HCHO adsorbed on α-cristobalite SiO2(101) with 2.4 OSiMe3 and 2.4 OH per nm², coverage 0.61 per nm², intact; r2SCAN+rVV10 (remark: distant slab atoms move, so it may depend on the cell's size; one of several forms of this termination; at best metastable, as a reacted form is lower in r2SCAN+rVV10); slab deformation energy: 0.19 eV; energy cost of distorting the adsorbate from its free geometry to its adsorbed geometry: 0.01 eV; ΔE_int of the deformed adsorbate and slab: -0.80 eV; nonlocal correlation contribution to the adsorption energy (dispersion): -0.21 eV; ZPE change on adsorption: 0.08 eV; harmonic wavenumber of the highest-frequency adsorbate mode: 3036 cm-1